Calculated properties

compound; case; functional; remark; low end of the range for log10 of the rate of uptake on H-capped SiGe normalised to that on SiO₂ at 150 °C; low end of the range for log10 of the rate of uptake on H-capped SiGe normalised to that on SiO₂ at 250 °C; low end of the range for log10 of the rate of uptake on H-capped SiGe normalised to that on SiO₂ at 350 °C; log10 uptake rate ratio (H-terminated SiGe over SiO₂, 150 °C, upper bound); log10 uptake rate ratio (H-terminated SiGe over SiO₂, 250 °C, upper bound); log10 uptake rate ratio (H-terminated SiGe over SiO₂, 350 °C, upper bound)
Si0.5Ge0.5(100)-(2×1), with one H on each dimer atom versus amorphous SiO2 with 4.1 OH per nm²; initial uptake of HfCl4 with no inhibitor, precursor at 10 Pa; transition-state theory on rev-vdW-DF2//r2SCAN+rVV10 (no better than guessing on published processes); "this method missed its lab check on sticking probabilities; first steps on ideal surfaces, not a film's selectivity; one patch of a glass that a learned potential made; the limits are for a further step that takes 1 s or no time; the slab has a lower form; this approach missed its lab check on selectivity"; -15.1; -12.5; -10.3; -12.7; -10.7; -8.9